DFT results

Crystal & Symmetry & System & Method & Result \\
\hline
Fe-Pt-Pd compound Fe$_5$Pt$_5$Pd$_2$ & - & thin film exposing the (100) face, approximately 12 Å thick, indexed in the ordered unit cell, with Ni on the outermost Fe sites & PBEsol & average nearest-neighbor distance 2.541 Å; thickness excluding van der Waals radii 10.55 Å; separation between a replacement atom and the closest atom in the rest of the thin film 2.402 Å \\
NbCu$_3$Se$_3$Te & R3m & neutral selenium monovacancy (V$_{\mathrm{Se}}$), 32-atom supercell, elemental reference states & MACE-MPA-0 (machine-learned potential) & energy of formation 3.3 eV \\
K$_2$BF$_6$ & Cm & (010)-oriented surface, film thickness 10.4 Å & PBEsol & valence band maximum below the vacuum level 6.8 eV \\
Ti2Cl3I3 & P-62m & - & r²SCAN+D3(BJ) & calculated largest spacing between adjacent energy levels near the Fermi level 0.587 eV; calculated occupied-unoccupied gap 0.587 eV \\